Crystal	Space group	Case	Method	Remark	Result
SnVS$_4$	#12	-	rVV10	-	near-Fermi-level density of states (DOS, window half-width ≈ 0.2 eV) 0.467 states/eV per atom; spin polarization near E$_F$ 60.61 %; largest single-site spin moment (m$_{max}$) 0.808 μ_B
Co$_2$FeMn	#99	-	WC	doubtful	near-Fermi-level density of states (DOS, window half-width ≈ 0.2 eV) 1.370 states/eV per atom; average Fermi velocity 2.643 10⁵ m/s; spin polarization near E$_F$ -18.01 %; largest single-site spin moment (m$_{max}$) 1.857 μ_B
Sn$_4$AuIn$_4$Ag	#5	-	GGA-PBEsol	-	near-Fermi-level density of states (DOS, window half-width ≈ 0.2 eV) 0.425 states/eV per atom
Nb$_2$TaC$_3$	#38	using the TaNb$_2$N$_3$ cell parameters	RPBE	-	near-Fermi-level density of states (DOS, window half-width ≈ 0.2 eV) 0.737 states/eV per atom
PbTaSe$_2$	#187	-	DFT-LDA	-	near-Fermi-level density of states (DOS, window half-width ≈ 0.2 eV) 0.402 states/eV per atom; average Fermi velocity 5.149 10⁵ m/s
MnAg$_2$N$_2$	#164	-	PW91	-	near-Fermi-level density of states (DOS, window half-width ≈ 0.2 eV) 0.323 states/eV per atom; spin polarization near E$_F$ 30.96 %; largest single-site spin moment (m$_{max}$) 2.650 μ_B
MoTi$_2$HfN$_4$	#156	1.5 GPa	GGA-PBEsol	-	near-Fermi-level density of states (DOS, window half-width ≈ 0.2 eV) 0.562 states/eV per atom
A15 GaNb$_3$	-	-	BLYP	-	near-Fermi-level density of states (DOS, window half-width ≈ 0.2 eV) 1.611 states/eV per atom
HfTaSe4	C2/m	on the lattice of HfVSe4	optB86b-vdW	-	near-Fermi-level density of states (DOS, window half-width ≈ 0.2 eV) 0.349 states/eV per atom
ReWTe$_4$	#187	-	DFT-LDA	-	near-Fermi-level density of states (DOS, window half-width ≈ 0.2 eV) 0.624 states/eV per atom
ZnHgSSe	#123	-	SCAN	-	near-Fermi-level density of states (DOS, window half-width ≈ 0.2 eV) 0.260 states/eV per atom; average Fermi velocity 6.530 10⁵ m/s
MgCNi3	Pm-3m	+1.6% uniaxial strain along [001], other dimensions held	GGA-PBE	-	near-Fermi-level density of states (DOS, window half-width ≈ 0.2 eV) 0.886 states/eV per atom; strain energy 2.639 meV per atom; σ$_{uniaxial}$ (tensile > 0) 4.676 GPa
AgAl	R-3m	-	PW91	-	near-Fermi-level density of states (DOS, window half-width ≈ 0.2 eV) 0.347 states/eV per atom
half-Heusler MgNiBi	F-43m	-	GGA-PBE	-	near-Fermi-level density of states (DOS, window half-width ≈ 0.2 eV) 0.494 states/eV per atom; average Fermi velocity 6.507 10⁵ m/s
Os$_2$ThSi$_2$	#139	under uniaxial strain of +3% in the [001] direction	TPSS	-	near-Fermi-level density of states (DOS, window half-width ≈ 0.2 eV) 0.539 states/eV per atom
Ta$_3$HfC$_2$N$_2$	#156	under uniaxial strain of -2.4% in the [0001] direction	RPBE	-	near-Fermi-level density of states (DOS, window half-width ≈ 0.2 eV) 0.389 states/eV per atom